Calculated properties

HSE06 on r2SCAN geometries run on a-Ga-Zn-O (cation ratio Ga:Zn = 5:1), Ga atom (bonded to 5 O at 1.87 to 2.00 Å), sample 1, generated by quenching, no defect introduced (remark: such values missed their lab check; a learned potential made the glass) finished: ⁷¹Ga C_Q = 11.2 MHz
r2SCAN-D4//ωB97X-D3(BJ) run on dissociative electron attachment to gas-phase GeHI yielding GeH⁻ + I (remark: not checked against measurements) finished: thermochemical threshold E_th(0 K) = 1.53 eV
HSE06 (partly with r2SCAN force constants) + T-matrix and Boltzmann transport run on 4H-silicon carbide (P6_3mc, No. 186), Sc dopant on a Si site, 4H, Si(k) site, q = -1, free-carrier scattering neglected, directionally averaged (remark: the same calculation in r2SCAN missed its lab check on dopants that give free carriers; the defect's scattering is probably a little low; from a small supercell, whose images affect the defect strongly) finished: 300 K lattice thermal conductivity at a defect density of 1E17 cm-3 = 470 W m-1 K-1, phonon thermal conductivity at 300 K and a defect density of 1 × 10¹⁸ cm⁻³ = 455 W m-1 K-1, lattice thermal conductivity κ_l (300 K, 1e19 defects/cm³) = 377 W m-1 K-1, κ_latt(300 K) at a defect concentration of 1×10²⁰ cm⁻³ = 223 W m-1 K-1, lattice thermal conductivity (LTC) with 1 × 10^21 defects/cm^3 at T = 300 K = 96.7 W m-1 K-1
optB88-vdW//rev-vdW-DF2 run on surface reaction AlHCl_ads → AlH_ads + Cl_ads on single-crystal Co(0001) (remark: this method puts whole depositions too far uphill) finished: surface reaction energy ΔE, each adsorbate in its own cell = -0.22 eV